1. monoclinic HfO2 (P21/c), Ir on Hf's site, net spin 0 μB at charge -5 and 1 μB at charge -6, in a metastable form at charge -5: HSE06 (remark: the same atoms are lower as another defect; an unsure charge correction; such values missed their lab check) lattice relaxation energy in charge state -5, starting from the relaxed structure of charge state -6 1.39 eV, Huang–Rhys factor S for relaxation in charge state -5 from the geometry of charge state -6 47, effective vibrational energy ħΩ of the charge -5 state along the -5/-6 configuration coordinate 25 meV, effective vibrational energy ħΩ of the charge -6 state along the -5/-6 configuration coordinate 20 meV
2. the reaction CCHCHCO* → CHCHC* + CO* on Ir(211): rev-vdW-DF2 (remark: this method missed its lab check) activation energy from the adsorbed reactant 0.28 eV
3. gas-phase reaction Sn(OtBu)4 + H2S → Sn(OtBu)3(SH) + tBuOH: ωB97M(2)//PBE0-D3(BJ) (remark: not checked against measurements; the barrier from the reactants' complex may be much higher) Δ‡H (one step, 298 K, from separated reactants) 32.8 kJ/mol
4. amorphous InGaZnO4 with 6.9 OH per nm², reaction O-[C3H9Si]* + Hf(NMe2)4 → O-Hf(NMe2)3* + [C3H9Si]NMe2 (Hf(NMe2)4 = tetrakis(dimethylamido)hafnium) at a full inhibitor layer of (dimethylamino)trimethylsilane (bound by SiMe3(NMe2) + H* → SiC3H9* + C2H7N; 3.4 per nm²), 1.16 nm² cell: HSE06-D3(BJ)//r²SCAN+rVV10 (remark: not checked against measurements; from a constrained structure, not a true saddle; one patch of a glass that a learned potential made; the slab has a lower form) ETS relative to the separated reactants 2.28 eV, reaction barrier from the adsorbed state 2.96 eV
5. clean Mo(110), reaction Mo(CO)6 → Mo(CO)5* + CO* at a full inhibitor layer of aniline (bound by aniline → C6H6N* + ½ H2; 2.6 per nm²), at a gas pressure of 10 Pa, in a 1.54 nm² simulation cell: transition-state theory on r²SCAN+rVV10 (remark: not checked against measurements; with estimated vibrations) Arrhenius activation energy of the surface reaction starting from the adsorbed state at 250 °C 1.19 eV, log10(A / s⁻¹) for the reaction from the adsorbed state at 250 °C 9.0, log k (base 10, k in s⁻¹) for the surface reaction from the adsorbed state at 250 °C -2.5, base-10 logarithm of the reverse rate coefficient in s⁻¹ at 250 °C -3.4, decadic logarithm of the reaction probability per incident molecule at 250 °C -14.9
6. clean Ru(0001), reaction [C5H6O2]H* + RuCpEt(CO)2 → [C5H6O2]Ru(C5H5)(CO)2* + C2H6 (RuCpEt(CO)2 = dicarbonyl(cyclopentadienyl)(ethyl)ruthenium) at a full inhibitor layer of acetylacetone (enol) (bound by Hacac → C5H7O2* + ½ H2; 2.5 per nm²), 1.57 nm² of surface per supercell: r²SCAN+rVV10 Bader charge of the reacting O atom at the transition state -1.15 e, Bader charge of the reacting H atom at the transition state 0.41 e, Bader charge of the reacting Ru atom at the transition state 0.87 e, Bader charge of the reacting C atom at the transition state -0.34 e
7. gas-phase reaction Te(NMe2)2 → Te(NMe2) + NMe2: a collision-limit estimate on ωB97M-V//PBE0-D3(BJ) (remark: not checked against measurements) log10 of an upper bound on the high-pressure rate constant in s⁻¹ at 200 °C 1.0, log10 of an upper bound on the high-pressure rate constant in s⁻¹ at 300 °C 4.3, log10 of an upper bound on the high-pressure rate constant in s⁻¹ at 400 °C 6.5
8. fcc Au(111) / bcc W(110) junction, layers bottom-up, 14:15 surface cells, max. strain 1.3%, close-packed directions parallel: PBEsol (remark: the same calculation in r2SCAN missed its lab check; an idealized interface) W_adh, W on Au 3.52 J m⁻²
9. H2O2 on clean TiN(100), coverage 0.86 per nm², reacted: split into 2 × OH (on Ti), 1 O-O bond opened: RPBE (remark: the same calculation in r2SCAN+rVV10 missed its lab check; other products may be lower) E_ads for reactive adsorption from the gas phase (negative if exothermic) -4.92 eV
10. amorphous InGaZnO_x (In/Ga/Zn molar ratio 1/3/2), Ga atom (neighbours O at 1.80, 1.84, 1.86 and 1.89 Å; nearest metal Ga at 2.84 Å), sample 3, generated by quenching, no defect introduced: r²SCAN ΔSCF (remark: not checked against measurements; a learned potential made the glass) Ga 2p core-level shift (CLS) from the mean Ga binding energy in the pristine film 0.13 eV
11. borophosphosilicate glass (Si28B6P4O75, B:P:Si = 3:2:14), reaction B-O + NH3 → B-NH2 + H-O of one molecule with one B-O bond, at the transition state for a representative 1.36 Å B–O bond, attacked B coordinated by 3 O, leaving O by 1 B and 1 Si at 127° to the bond: r²SCAN+rVV10 (remark: the glass is a bond-switching model) Bader charge on B at the site of attack 2.41 e, Bader charge of the leaving oxygen -1.52 e, net Bader charge on the reacting molecule's N -1.52 e, net Bader charge on the transferring H 0.62 e
12. wurtzite AlN with Sr on 25% of the cation sites and Ti on 25% of the cation sites, stress-free, one quasi-random Al24Sr12Ti12N48 cell: r²SCAN+rVV10 mean in-plane Born effective charge of Al (plane normal to c) 2.75 e, mean Born effective charge of aluminum parallel to the c axis 2.86 e, mean in-plane Born effective charge of Sr (plane normal to c) 2.36 e, mean Born effective charge of strontium parallel to the c axis 2.42 e, mean in-plane Born effective charge of Ti (plane normal to c) 3.46 e, mean Born effective charge of titanium parallel to the c axis 3.38 e
13. Ta2O5 glass, reaction Ta-O + HF → Ta-F + H-O of one molecule with one Ta-O bond, one bond selected for low ETS, r = 2.01 Å, CN(attacked Ta) = 5 O, CN(leaving O) = 3 Ta, θ(Ta–O–Ta) = 100° and 141° relative to the bond: rev-vdW-DF2 on r²SCAN+rVV10 geometries (remark: barely checked against measurements; a learned potential made the glass; probably about 0.2 eV too low, to judge by coupled cluster on molecules; the search is unsure in glasses with a metal; the attacked bond doesn't fully break) relative TS energy ΔETS (w.r.t. the gas-phase reactant and guest-free glass) -0.09 eV, activation barrier ΔE‡ referenced to the molecule's most stable precursor state at the bond 0.44 eV
14. Ni on the Ti site at the (011) twin boundary in C54 TiSi2, substituting on the most open Ti site, one solute atom per 1.13 nm², with a the shortest axis and c the longest: r²SCAN (remark: not checked against measurements) ΔE_seg from a substitutional site in bulk TiSi2 (negative = attractive) -0.10 eV
15. H atom transfer from adsorbed SiH2I2 to the Si-terminated (112) surface of tetragonal WSi2, leaving SiHI2*: r²SCAN+rVV10//rev-vdW-DF2 (remark: not checked against measurements) reaction energy E_rxn, non-interacting separate adsorbates -1.46 eV
16. NH2/NH-terminated amorphous Si3N4 (4.3 NH2/nm², 4.3 NH/nm²), reaction N-H* + HfCpCl3 → N-Hf(C5H5)Cl2* + HCl (HfCpCl3 = trichloro(cyclopentadienyl)hafnium), at a gas pressure of 10 Pa, in a 1.16 nm² simulation cell: transition-state theory on HSE06-D3(BJ)//r²SCAN+rVV10 (remark: r2SCAN+rVV10 missed its lab check on sticking probabilities; its edge-sharing tetrahedra may be unusually reactive; one patch of a glass that a learned potential made; the adsorbed by-product has given its proton to another atom; the slab has a lower form) log10 of the net rate per site in s⁻¹ at 150 °C, ignoring competing reactions 3.1, log10 of the net rate per site in s⁻¹ at 250 °C, ignoring competing reactions 4.0, log10 of the net rate per site in s⁻¹ at 350 °C, ignoring competing reactions 3.3, log10 of the net rate per site in s⁻¹ at 450 °C, ignoring competing reactions 2.4
17. amorphous In-Ga mixed oxide with a molar In-to-Ga ratio of 2:1, In atom (bonded to 6 O; to 5 O without the defect; 3.36 Å from the defect) at an O vacancy (charge 0; the missing O was bonded to 1 In and 2 Ga; nearest metals In at 1.7 Å, Ga at 1.8 Å, Ga at 2.5 Å, Ga at 3.3 Å and In at 3.4 Å): HSE06 on r²SCAN geometries (remark: such values missed their lab check, which had only other elements; a learned potential made the glass; includes a lasting rearrangement of the glass) C_Q(¹¹⁵In) -252 MHz
18. amorphous Al2O3 with 7.2 OH per nm², N atom (bonded to 2 H and N; donating an H bond to O) of intact adsorbed N2H4, coverage 0.90 per nm²: HSE06 ΔSCF on r²SCAN+rVV10 geometries (remark: not checked against measurements; one small patch, and a learned potential made the glass; the surface is metastable, as it has a lower form) chemical shift ΔEb of the nitrogen 1s binding energy relative to nitrogen bonded to 2 hydrogen atoms and to nitrogen in N2H4 vapour 0.33 eV
19. amorphous InGaZnO_x (In/Ga/Zn molar ratio 3/1/2), O atom (bonded to 1 In and 3 Zn at 1.94 to 2.13 Å), sample 4, generated by quenching, no defect introduced: r²SCAN (remark: such values missed their lab check; a learned potential made the glass) C_Q(¹⁷O) -1.83 MHz, electric-field-gradient (EFG) asymmetry η 0.18
20. reactant complex of the gas-phase reaction Si(OCH3)3(CH2CH2CH3) + cyclo[NHSiH2NHSiH2] → Si(OCH3)2(CH2CH2CH3)(cyclo[NSiH2NHSiH2]) + CH3OH, singlet; second reactant: a molecular model of a silazane ring of two Si; surface modeled: silicon nitride: ωB97X-D3(BJ) d(H–O) for the bond formed by the reaction 2.20 Å, Mayer bond order of the new H–O bond made by the reaction 0.03
21. SiO2/Si(110), O atom (bonded to 2 Si at 1.62 Å with an angle of 149°; 1.6 Å from the defect's centre; 1.8 Å into the amorphous SiO2 from the interface) at a Si dangling bond (backed by two O and one Si) (charge 0; spin moment 1 μB; 1.4 Å into the amorphous SiO2 from the interface) in a stack: PBEsol ΔSCF on HSE06 geometries (remark: atoms' shifts narrowly missed their lab check; one small model of the interface; the mean of any spin-split line) O 1s core-level shift (CLS) referenced to the same atom in the defect-free cell -0.10 eV
22. the reaction HI* + Cl* → HCl* + I* on Co(0001): rev-vdW-DF2 (remark: this method missed its lab check) activation energy Ea (reference: reactants adsorbed separately) 0.04 eV
23. SiH2I2 adsorbed on hydroxylated monoclinic ZrO2(-111), with 4.5 bridging OH per nm², coverage 0.75 per nm², reacted: split into SiH2 (on O and Zr), I (on Zr) and I (unbound), 2 I-Si bonds opened: HSE06-D3//r²SCAN+rVV10 (remark: not checked against measurements; other products may be lower) E_ads for reactive adsorption from the gas phase (negative if exothermic) -3.16 eV
24. hcp Ru(0001) / Pnma Ru2Si(010) junction, stacking from bottom to top, 12:2 coincidence cell, strain ≤ 2.6%, close-packed rows rotated by 5° from one crystal to the next: r²SCAN (remark: this method missed its lab check; an idealized interface) work of adhesion between bottom Ru and top Ru2Si 4.50 J m⁻²